DFT results

## bare (111)-oriented iridium surface, surface Ir atom (bonded to 9 Ir, and to Cl of the adsorbate; level with the adsorbate-free surface's top heavy atom; one of 4 alike) beside the adsorbed product of the step BCl3 → BCl2* + Cl*, at a coverage of 0.98/nm²
r2SCAN ΔSCF on r2SCAN+rVV10 geometries results
remark: its lab check passed, but had no case like this; the product may have lower forms
Ir 4f7/2 core-level binding energy (CLBE, Fermi-level reference, aligned to one measured peak): 60.48 eV
binding energy offset of the iridium 4f7/2 photoemission peak from the substrate's own peak: -0.33 eV
initial-state term of ΔEB(Ir 4f7/2) relative to the substrate line: -0.33 eV
final-state (screening) contribution to the Ir 4f7/2 binding energy shift from the substrate line: 0.00 eV